r2SCAN+rVV10 gives Tl3(SeH)4 [P-1] a Drude plasma frequency of 3.15 eV, a root-mean-square Fermi velocity of 7.85 ×10⁵ m/s, a product of resistivity and mean free path of 39.4 ×10⁻¹⁶ Ω m², a lowest Drude plasma frequency of 0.64 eV, a maximum Drude plasma frequency of 5.25 eV and an electrical resistivity times electron mean free path (ρ·λ) for transport along the best axis of 14.2 ×10⁻¹⁶ Ω m².